MoNi7 in Fm-3m | DFT-r2SCAN (remark: doubtful) | average volume per atom: 11.1 Å^3/atom
Hg3 S5 Zn2 in R3m, rhombohedral, -1% biaxial strain in the (11-20) plane | DFT-r2SCAN | average volume per atom: 23.1 Å^3/atom